Calculated properties

Formula	Space group	System	Theory	Result
Po6 Sr1 Te2	P4/nmm	wavelength: 350, thickness: 10	PBEsol, from the optical spectrum	plasma frequency of the Drude term 7.36 eV
MnFeO4	Cmmm	-	DFT-r2SCAN	cell volume per atom 9.0 Å3/atom
Cs1 Ga1 O2	Cmc2_1	-	DFT-r2SCAN	theoretical bandgap energy 2.92 eV
O6 Rb1 Rh2 Ta1	R-3	temperature: 300	DFT-r2SCAN	lattice thermal conductivity along the most conductive direction at 300 K (BTE, r2SCAN) 2.43 W/m·K; κ_lat along the lowest-conductivity axis (T = 300 K, r²SCAN) 0.81 W/m·K; κL,max/κL,min (r2SCAN, 300 K) 3.0; direction-averaged phonon thermal conductivity of the isotopically pure crystal at 300 K from the Boltzmann transport equation with r2SCAN 1.89 W/m·K; mean relative phonon linewidth at 300 K (r2SCAN) 4.2 %; coherence fraction κC/(κP + κC) at 300 K from r2SCAN BTE calculations 18 %
Bi1 Li1 Yb1	Pnma	-	r2SCAN+rVV10	magnetic moment per atom 0.00 Bohr magnetons per atom
Al1 K1 O4 Ti1	P6_3	-	DFT-r2SCAN	density 2.64 g/cm3; energy above the lowest-energy combination of other phases 13 meV atom⁻¹; cohesive energy 5.98 eV atom⁻¹
Be1 Pt3	P4/mmm	-	DFT-r2SCAN	magnetic moment per atom 0.00 Bohr magnetons per atom
Ac4 Bi1 O4 Sb3	Pmm2	-	r2SCAN+rVV10	cell volume per atom 26.3 Å3/atom